{"formula": "K2SiH2F4", "sg": "Imm2", "xc": "HSE", "calculated lowest direct bandgap [eV]": 7.45}
{"formula": "IrSn2", "sg": "Fm-3m", "xc": "r²SCAN", "D_calc [g cm⁻³]": 11.06, "energy relative to competing phases [meV atom⁻¹]": -45, "cohesive energy Ec [eV atom⁻¹]": 4.85, "DOS at EF [per eV per atom]": 0.40}
{"formula": "H3NO3W", "sg": "Cm", "xc": "r²SCAN", "E_form [eV atom⁻¹]": -1.36}
{"formula": "GeI2La2", "sg": "P-3m1", "xc": "r²SCAN+D4", "E_form [eV atom⁻¹]": -1.50}
{"formula": "FeLi4O5", "sg": "I4/m", "xc": "r²SCAN", "largest local moment [Bohr magnetons]": 2.61, "magnetization [T]": 0.29}
{"formula": "F5HfK", "sg": "Pnma", "xc": "r²SCAN", "average volume per atom [Å³/atom]": 16.3}
{"formula": "Ga2LiMg", "sg": "I4/mmm", "xc": "r²SCAN", "D_calc [g cm⁻³]": 4.21, "cohesive energy Ec [eV atom⁻¹]": 2.47, "DOS at EF [per eV per atom]": 0.28}
{"formula": "Zr3Sb", "sg": "Pm-3n", "xc": "r²SCAN", "net magnetization [μ_B/atom]": 0.00}
{"formula": "Ba2HoNbO6", "sg": "Fm-3m", "xc": "r²SCAN", "D_calc [g cm⁻³]": 6.94, "energy relative to competing phases [meV atom⁻¹]": -72}
{"formula": "Bi2Hf3TcZr3", "sg": "P-62m", "xc": "r²SCAN", "average volume per atom [Å³/atom]": 22.3}
{"formula": "Zr2GeTe2", "sg": "R-3m", "xc": "r²SCAN+rVV10", "E_form [eV atom⁻¹]": -0.99}
{"formula": "KNaAsP2", "sg": "Fmmm", "xc": "r²SCAN+rVV10", "D_calc [g cm⁻³]": 2.67, "cohesive energy Ec [eV atom⁻¹]": 2.92}